Relaxed structures from a DFT study of these cases:
- a (001) superlattice of perovskite SrTiO3 and SrHfO3; 3 and 1 cation planes in turn, stress-free
- perovskite SrHfO3; stress-free

They can include metastable forms, forms that only their symmetry keeps from distorting, and reference structures, such as a clean host or a free molecule. Many lattices were held, and may come from another functional. Learned potentials proposed many of the starting structures, and made any amorphous part.

A crystal, started in the perovskite structure (4 Hf, 48 O, 16 Sr and 12 Ti atoms), loosely relaxed in PBEsol with the lattice free:
80
Lattice="7.8839 0.0038 0.0026 0.0038 7.8874 -0.003 0.0052 -0.006 15.7389" pbc="T T T"
O 5.761 1.917 0.113
O 2.156 2.07 0.111
Sr 0.012 3.911 0.149
O 1.821 5.859 0.11
O 6.1 6.015 0.111
Sr 3.956 7.857 0.149
Sr 3.945 3.889 0.176
Sr 0.005 7.831 0.173
O 0.039 1.988 1.888
O 3.983 5.933 1.888
O 1.991 0.012 1.972
Ti 1.919 1.918 2.037
O 5.935 3.957 1.972
Ti 5.863 5.863 2.037
O 5.959 0.014 2.125
Ti 5.862 1.919 2.054
O 2.019 3.956 2.122
Ti 1.922 5.861 2.051
O 3.982 1.965 2.212
O 0.042 5.907 2.209
Sr 7.846 0.01 3.986
O 1.846 1.888 3.973
O 6.122 2.046 3.976
Sr 7.845 3.943 3.976
Sr 3.905 3.952 3.983
O 5.79 5.833 3.973
O 2.182 5.987 3.973
Sr 3.905 7.884 3.973
O 3.981 1.931 5.738
O 0.041 5.873 5.736
O 2.031 3.925 5.818
O 5.975 7.871 5.818
Ti 1.905 2.032 5.908
Ti 5.844 2.029 5.9
Ti 1.904 5.971 5.898
Ti 5.849 5.978 5.908
O 5.909 3.927 5.981
O 1.969 7.869 5.979
O 0.039 1.995 6.061
O 3.983 5.941 6.061
Sr 3.884 0.064 7.824
Sr 7.824 0.062 7.826
O 5.798 1.856 7.827
O 2.182 2.028 7.827
Sr 3.884 4.004 7.823
Sr 7.828 4.009 7.824
O 1.858 5.798 7.825
O 6.126 5.974 7.826
O 0.037 2.024 9.592
O 3.981 5.97 9.592
O 5.877 3.926 9.665
O 1.937 7.868 9.663
Ti 1.907 2.049 9.756
Ti 5.844 2.046 9.764
O 2.048 3.925 9.832
Ti 1.904 5.987 9.761
Ti 5.851 5.994 9.756
O 5.992 7.87 9.831
O 3.978 1.916 9.907
O 0.037 5.858 9.904
Sr 7.857 0.065 11.638
Sr 3.917 4.007 11.635
Sr 3.9 0.037 11.653
O 1.848 1.851 11.685
O 6.12 2.028 11.686
Sr 7.844 3.983 11.653
O 5.792 5.797 11.685
O 2.18 5.97 11.684
O 3.955 2.477 13.596
O 0.015 6.419 13.594
O 5.409 -0.003 13.681
O 1.469 3.938 13.678
Hf 1.981 1.967 13.77
Hf 5.922 1.97 13.771
O 6.445 3.94 13.848
Hf 1.982 5.912 13.768
Hf 5.925 5.912 13.77
O 2.505 7.882 13.845
O 0.014 1.457 13.941
O 3.958 5.402 13.941

A crystal, started in the perovskite structure (HfSr4Ti3O12), loosely relaxed in PBEsol with the lattice free:
{"group": "P2_1", "cell": {"a": 5.572, "b": 5.579, "c": 15.737, "beta": 90.03}, "sites": [["Hf", "2a", 0.25, 0.9988, 0], ["O", "2a", 0.0005, 0.7436, 0.7363], ["O", "2a", 0.0048, 0.7476, 0.2472], ["O", "2a", 0.0085, 0.7351, 0.5084], ["O", "2a", 0.0649, 0.3135, 0.9906], ["O", "2a", 0.2422, 0.9633, 0.8677], ["O", "2a", 0.2459, 0.0296, 0.6224], ["O", "2a", 0.2548, 0.9627, 0.3775], ["O", "2a", 0.2571, 0.0334, 0.1323], ["O", "2a", 0.4352, 0.684, 0.0093], ["O", "2a", 0.49, 0.2533, 0.4917], ["O", "2a", 0.4948, 0.2495, 0.753], ["O", "2a", 0.4989, 0.2537, 0.2634], ["Sr", "2a", 0.2357, 0.4974, 0.1352], ["Sr", "2a", 0.2396, 0.504, 0.3781], ["Sr", "2a", 0.2614, 0.5038, 0.6223], ["Sr", "2a", 0.2641, 0.5014, 0.8648], ["Ti", "2a", 0.231, 0.0005, 0.2549], ["Ti", "2a", 0.2493, 0.0136, 0.4995], ["Ti", "2a", 0.2689, 0.0008, 0.7453]]}

A crystal, started in the perovskite structure (HfSr4Ti3O12), relaxed in PBEsol with the lattice free:
{"group": "Pc", "cell": {"a": 15.737, "b": 5.579, "c": 5.578, "beta": 90.08}, "sites": [["Hf", "2a", 0.8756, 0.2502, 0.9923], ["O", "2a", 0.0082, 0.2815, 0.0015], ["O", "2a", 0.1237, 0.0063, 0.2552], ["O", "2a", 0.1388, 0.4892, 0.7383], ["O", "2a", 0.2534, 0.2183, 0.0025], ["O", "2a", 0.368, 0.4998, 0.7495], ["O", "2a", 0.3835, 0.0033, 0.7463], ["O", "2a", 0.4981, 0.2815, 0.0021], ["O", "2a", 0.6129, 0.0022, 0.2524], ["O", "2a", 0.6279, 0.4956, 0.7457], ["O", "2a", 0.7435, 0.219, 0.996], ["O", "2a", 0.8683, 0.4346, 0.3089], ["O", "2a", 0.884, 0.065, 0.6785], ["Sr", "2a", 0.0105, 0.2526, 0.4803], ["Sr", "2a", 0.2532, 0.2493, 0.4762], ["Sr", "2a", 0.4974, 0.2512, 0.4796], ["Sr", "2a", 0.7399, 0.2469, 0.4918], ["Ti", "2a", 0.1304, 0.2493, 0.9734], ["Ti", "2a", 0.3754, 0.25, 0.974], ["Ti", "2a", 0.6204, 0.25, 0.9782]]}

A crystal, started in the perovskite structure (HfSr4Ti3O12), relaxed in r2SCAN+rVV10 with the lattice free:
{"group": "Pc", "cell": {"a": 15.788, "b": 5.577, "c": 5.579, "beta": 90.08}, "sites": [["Hf", "2a", 0.1244, 0.2501, 0.0082], ["O", "2a", 0.1187, 0.065, 0.3222], ["O", "2a", 0.1295, 0.4352, 0.6925], ["O", "2a", 0.2565, 0.2285, 0.0048], ["O", "2a", 0.3744, 0.4935, 0.2577], ["O", "2a", 0.3847, 0.0044, 0.7466], ["O", "2a", 0.5019, 0.272, 0.0002], ["O", "2a", 0.6189, 0.0041, 0.2552], ["O", "2a", 0.6297, 0.4989, 0.75], ["O", "2a", 0.7467, 0.2277, 0.9999], ["O", "2a", 0.8637, 0.49, 0.2617], ["O", "2a", 0.8743, 0.0064, 0.7454], ["O", "2a", 0.992, 0.272, 0.0014], ["Sr", "2a", 0.2597, 0.248, 0.5091], ["Sr", "2a", 0.5024, 0.2511, 0.5178], ["Sr", "2a", 0.7466, 0.2495, 0.5201], ["Sr", "2a", 0.9894, 0.2519, 0.5167], ["Ti", "2a", 0.3793, 0.2498, 0.0203], ["Ti", "2a", 0.6245, 0.25, 0.0237], ["Ti", "2a", 0.8696, 0.2494, 0.0239]]}

A crystal, started in the perovskite structure (HfSr4Ti3O12), relaxed in LDA with the lattice free:
{"group": "Pc", "cell": {"a": 15.62, "b": 5.52, "c": 5.508, "beta": 90.08}, "sites": [["Hf", "2a", 0.8757, 0.25, 0.9919], ["O", "2a", 0.0081, 0.2852, 0.9982], ["O", "2a", 0.1228, 0.0039, 0.2471], ["O", "2a", 0.1397, 0.4932, 0.7367], ["O", "2a", 0.2533, 0.2148, 0.9972], ["O", "2a", 0.3669, 0.4926, 0.7365], ["O", "2a", 0.3844, 0.0067, 0.2509], ["O", "2a", 0.498, 0.2851, 0.9912], ["O", "2a", 0.6117, 0.0027, 0.2434], ["O", "2a", 0.6286, 0.4993, 0.7403], ["O", "2a", 0.7433, 0.2148, 0.9863], ["O", "2a", 0.8665, 0.4319, 0.3102], ["O", "2a", 0.8849, 0.0682, 0.6736], ["Sr", "2a", 0.0114, 0.2524, 0.4793], ["Sr", "2a", 0.2537, 0.2502, 0.4785], ["Sr", "2a", 0.4977, 0.2503, 0.4953], ["Sr", "2a", 0.7398, 0.248, 0.5038], ["Ti", "2a", 0.1306, 0.2496, 0.9757], ["Ti", "2a", 0.3756, 0.2497, 0.9826], ["Ti", "2a", 0.6207, 0.2501, 0.0039]]}
